- P63/mmc PtSb(10-11) on Pnma YF3(010): r2SCAN+rVV10 with HSE06 band edges (remark: this method failed a lab check: a barrier's change between two metals on one substrate) n-SBH 4.20 eV, p-SBH 6.11 eV
- orthorhombic YSi(010) contact on wurtz-stannite Cu2CdSiS4(010): r2SCAN+rVV10 with HSE06 band edges (remark: this method failed a lab check: a barrier's change between two metals on one substrate) n-SBH 0.549 eV, p-SBH 1.81 eV
- bcc V(100) contact on rocksaline MgMoN2(0001), fit 3: r2SCAN+rVV10 with HSE06 band edges (remark: this method failed a lab check: a barrier's change between two metals on one substrate) n-SBH 1.46 eV, p-SBH -0.176 eV
- cubic TiN(100) contact on cubic CuI(100): r2SCAN+rVV10 with HSE06 band edges (remark: this method failed a lab check: a barrier's change between two metals on one substrate) n-SBH 0.952 eV, p-SBH 1.60 eV
- Be on InAs(110): r2SCAN with HSE06 band edges (remark: this method failed a lab check: a barrier's change between two contacts on one III–V crystal; this method failed a lab check: a barrier's change between two nitrides or other such compounds on Si or Ge) n-SBH -0.743 eV, p-SBH 0.992 eV
- C49 ZrSi2(021) contact on monoclinic Bi2Se3O10(100): r2SCAN+rVV10 with HSE06 band edges (remark: this method failed a lab check: a barrier's change between two metals on one substrate) n-SBH 1.10 eV, p-SBH 3.59 eV
- bcc W(100) contact on ferroelectric orthorhombic HfO2(100): r2SCAN+rVV10 with HSE06 band edges (remark: this method failed a lab check: a barrier's change between two metals on one substrate) n-SBH 1.82 eV, p-SBH 4.22 eV
- P63/mmc Ti(10-10) on P21/c ZrO2(11-1), fit 3: r2SCAN+rVV10 with HSE06 band edges (remark: this method failed a lab check: a barrier's change between two metals on one substrate) n-SBH 1.06 eV, p-SBH 4.14 eV
- Mg deposited on InGaAs2(110): r2SCAN with HSE06 band edges (remark: this method failed a lab check: a barrier's change between two contacts on one III–V crystal; this method failed a lab check: a barrier's change between two nitrides or other such compounds on Si or Ge) n-SBH -0.203 eV, p-SBH 0.722 eV
- γ′-Cu3Al(100) contact on rutile CoF2(100): r2SCAN+rVV10 with HSE06 band edges (remark: this method failed a lab check: a barrier's change between two metals on one substrate) n-SBH 2.65 eV, p-SBH 2.31 eV
- cubic MgAg(100) contact on tetragonal ZrO2(001): r2SCAN+rVV10 with HSE06 band edges (remark: this method failed a lab check: a barrier's change between two metals on one substrate) n-SBH 0.627 eV, p-SBH 5.07 eV
- cubic ZrC(100) contact on tetragonal Cu2WS4(001): r2SCAN+rVV10 with HSE06 band edges (remark: this method failed a lab check: a barrier's change between two metals on one substrate) n-SBH 0.517 eV, p-SBH 1.78 eV
- single-layer WSe2/ZrN(100): r2SCAN+rVV10 with HSE06 band edges (remark: this method failed a lab check: a barrier's change between two contacts, against spectra) n-SBH 0.238 eV, p-SBH 1.51 eV
- Pnma NiSi(011) on R-3m YOF(0001): r2SCAN+rVV10 with HSE06 band edges (remark: this method failed a lab check: a barrier's change between two metals on one substrate) n-SBH 1.97 eV, p-SBH 4.69 eV
- tetragonal TaO2(110) contact on tetragonal PbTiO3(100): r2SCAN+rVV10 with HSE06 band edges (remark: this method failed a lab check: a barrier's change between two metals on one substrate) n-SBH 0.275 eV, p-SBH 2.58 eV
- I4/mcm Fe2B(001) on I41/a CaMoO4(001): r2SCAN+rVV10 with HSE06 band edges (remark: this method failed a lab check: a barrier's change between two metals on one substrate) n-SBH 0.345 eV, p-SBH 4.47 eV
- fcc Al(110) contact on monoclinic Zn3Mo2O9(001): r2SCAN+rVV10 with HSE06 band edges (remark: this method failed a lab check: a barrier's change between two metals on one substrate) n-SBH 0.759 eV, p-SBH 3.65 eV
- single-layer PtTe2/Cr(110): r2SCAN+rVV10 with HSE06 band edges (remark: the sheet didn't stay whole; this method failed a lab check: a barrier's change between two contacts, against spectra) n-SBH 1.04 eV, p-SBH -0.391 eV
- tetragonal Ta2Se(001) contact on tetragonal Sr3SiO5(101): r2SCAN+rVV10 with HSE06 band edges (remark: this method failed a lab check: a barrier's change between two metals on one substrate) n-SBH 3.02 eV, p-SBH 2.59 eV
- monolayer α-In2Se3 (octahedral In down) on Cd(0001): r2SCAN+rVV10 with HSE06 band edges (remark: this method failed a lab check: a barrier's change between two contacts, against spectra) n-SBH -0.581 eV, p-SBH 2.12 eV
- HfO2(111) (baddeleyite structure)/Ta(110) interface: r2SCAN+rVV10 with HSE06 band edges n-SBH 1.51 eV
- Pm-3m FeNi3(100) on P42/nmc ZrO2(100), fit 3: r2SCAN+rVV10 with HSE06 band edges (remark: this method failed a lab check: a barrier's change between two metals on one substrate) n-SBH 1.74 eV, p-SBH 3.95 eV
- cubic Fe(110) contact on rock-salt MgO(100), fit 2: r2SCAN+rVV10 with HSE06 band edges (remark: this method failed a lab check: a barrier's change between two metals on one substrate) n-SBH 3.25 eV, p-SBH 3.44 eV [expt.: Fe on MgO: Schottky barrier for electrons 3.83 eV (from measured valence offset and MgO gap 7.83 eV, XPS core-level), Schottky barrier for holes 4 eV (insulating MgO film, Fermi level to MgO valence band, XPS core-level)]
- fcc Ac(111) contact on rhombohedral AlF3(01-12), fit 3: r2SCAN+rVV10 with HSE06 band edges (remark: this method failed a lab check: a barrier's change between two metals on one substrate) n-SBH 2.90 eV, p-SBH 7.85 eV
- cubic V3Sb(100) contact on rock-salt TbN(100): r2SCAN+rVV10 with HSE06 band edges (remark: this method failed a lab check: a barrier's change between two metals on one substrate; 4f levels left out) n-SBH -0.315 eV, p-SBH 1.04 eV
- single-layer PdSe2/AuIn2(111): r2SCAN+rVV10 with HSE06 band edges (remark: the sheet didn't stay whole; this method failed a lab check: a barrier's change between two contacts, against spectra) n-SBH 0.721 eV, p-SBH 1.52 eV
- fcc Au(100) contact on cubic ScF3(100): r2SCAN+rVV10 with HSE06 band edges (remark: this method failed a lab check: a barrier's change between two metals on one substrate) n-SBH 1.89 eV, p-SBH 6.90 eV
- Zr2Si on SiGe(110): r2SCAN with HSE06 band edges n-SBH 0.600 eV, p-SBH 0.434 eV
- P42/mnm IrO2(110) on P-421m BaS3(001): r2SCAN+rVV10 with HSE06 band edges (remark: this method failed a lab check: a barrier's change between two metals on one substrate) n-SBH 1.33 eV, p-SBH 1.13 eV
- single-layer MoSi2N4/TiN(110): r2SCAN+rVV10 with HSE06 band edges (remark: this method failed a lab check: a barrier's change between two contacts, against spectra) n-SBH -0.0477 eV, p-SBH 2.42 eV
- hexagonal Mg(10-10) contact on orthorhombic Ag2GeO3(010): r2SCAN+rVV10 with HSE06 band edges (remark: this method failed a lab check: a barrier's change between two metals on one substrate) n-SBH -0.181 eV, p-SBH 1.42 eV
- KCl(001) (rock salt type)/Fe(110) interface: r2SCAN+rVV10 with HSE06 band edges n-SBH 2.38 eV